DFT results

[LDA] wurtzite ZnO co-doped with Li (25% of cation sites) and In (25% of cation sites), fully relaxed, single Zn₂₄Li₁₂In₁₂O₄₈ SQS (remark: the same calculation in r2SCAN+rVV10 missed its lab check; the gap is narrow, which makes responses unsure): optical permittivity perpendicular to c = 4.98, optical permittivity along c = 5.14
[r²SCAN+rVV10] wurtzite GaN co-doped with Mg (16.7% of cation sites) and Zr (16.7% of cation sites), (0001) film, -2% biaxial strain, one Ga₃₂Mg₈Zr₈N₄₈ SQS (remark: this method missed its lab check): optical permittivity perpendicular to c = 5.69, optical permittivity along c = 5.91
[r²SCAN] wurtzite Al₀.₇₅Sc₀.₂₅N co-doped with Ca (4.17% of cation sites) and Zr (4.17% of cation sites), fully relaxed, single Al₃₂Sc₁₂Zr₂Ca₂N₄₈ SQS (remark: the same calculation in r2SCAN+rVV10 missed its lab check): optical permittivity perpendicular to c = 4.99, optical permittivity along c = 5.21
[HSE06] yttrium-doped wurtzite Al₀.₇₅Sc₀.₂₅N (2.08% of cation sites), fully relaxed, single Al₃₅Sc₁₂YN₄₈ SQS (remark: the same calculation in r2SCAN+rVV10 missed its lab check): optical permittivity perpendicular to c = 4.65, optical permittivity along c = 4.84
[HSE06] Al₀.₇₅Sc₀.₂₅N in the wurtzite structure with 4.17% C and 4.17% O anion substitution, fully relaxed, single Al₃₆Sc₁₂C₂N₄₄O₂ SQS (remark: the same calculation in r2SCAN+rVV10 missed its lab check): optical permittivity perpendicular to c = 4.64, optical permittivity along c = 4.97
[PBEsol] wurtzite ZnO co-doped with Li (4.17% of cation sites) and Ga (4.17% of cation sites), fully relaxed, single Zn₄₄Li₂Ga₂O₄₈ SQS (remark: the same calculation in r2SCAN+rVV10 missed its lab check): optical permittivity perpendicular to c = 5.04, optical permittivity along c = 5.09
[r²SCAN+rVV10] wurtzite GaN co-doped with Li (2.08% of cation sites) and Ti (4.17% of cation sites), fully relaxed, single Ga₄₅Ti₂LiN₄₈ SQS (remark: this method missed its lab check): optical permittivity perpendicular to c = 5.53, optical permittivity along c = 5.72
[HSE06] wurtzite GaN co-doped with Mg (16.7% of cation sites) and Nb (8.33% of cation sites), fully relaxed, single Ga₃₆Mg₈Nb₄N₄₈ SQS (remark: the same calculation in r2SCAN+rVV10 missed its lab check): optical permittivity perpendicular to c = 5.27, optical permittivity along c = 5.40
[PBEsol] scandium-doped wurtzite GaN (8.33% of cation sites), (0001) film, -2% biaxial strain, one Ga₄₄Sc₄N₄₈ SQS (remark: the same calculation in r2SCAN+rVV10 missed its lab check): optical permittivity perpendicular to c = 5.82, optical permittivity along c = 6.14
[LDA] wurtzite AlN co-doped with Zn (6.25% of cation sites) and Mo (2.08% of cation sites), fully relaxed, single Al₄₄Zn₃MoN₄₈ SQS (remark: the same calculation in r2SCAN+rVV10 missed its lab check): optical permittivity perpendicular to c = 4.84, optical permittivity along c = 5.25
[r²SCAN] wurtzite GaN co-doped with Mg (12.5% of cation sites) and Ge (12.5% of cation sites), fully relaxed, single Ga₃₆Mg₆Ge₆N₄₈ SQS (remark: the same calculation in r2SCAN+rVV10 missed its lab check): optical permittivity perpendicular to c = 5.33, optical permittivity along c = 5.50
[r²SCAN] wurtzite Al0.67Sc0.33N with Ca on 4.17% of the cation sites and O on 4.17% of the anion sites, stress-free, one quasi-random Al30Sc16Ca2N46O2 cell (remark: the same calculation in r2SCAN+rVV10 missed its lab check): optical permittivity perpendicular to c = 4.95, optical permittivity along c = 5.17
[r²SCAN+rVV10] wurtzite GaN co-doped with Zn (4.17% of cation sites) and Ta (2.08% of cation sites), fully relaxed, single Ga₄₅Zn₂TaN₄₈ SQS (remark: this method missed its lab check): optical permittivity perpendicular to c = 5.50, optical permittivity along c = 5.69
[LDA] wurtzite Al₀.₇₅Sc₀.₂₅N with oxygen substituted on 6.25% of anion sites and a compensating cation-vacancy concentration of 2.08% of cation sites, (0001) film, -3% biaxial strain, one Al₃₅Sc₁₂N₄₅O₃ SQS (remark: the same calculation in r2SCAN+rVV10 missed its lab check): optical permittivity perpendicular to c = 4.99, optical permittivity along c = 5.18
[PBEsol] yttrium-doped wurtzite Al₀.₇₅Sc₀.₂₅N (12.5% of cation sites), fully relaxed, single Al₃₀Sc₁₂Y₆N₄₈ SQS (remark: the same calculation in r2SCAN+rVV10 missed its lab check): optical permittivity perpendicular to c = 5.59, optical permittivity along c = 5.88
[PBEsol] wurtzite AlN co-doped with Zn (16.7% of cation sites) and Hf (16.7% of cation sites), (0001) film, +1% biaxial strain, one Al₃₂Zn₈Hf₈N₄₈ SQS (remark: the same calculation in r2SCAN+rVV10 missed its lab check): optical permittivity perpendicular to c = 5.55, optical permittivity along c = 5.84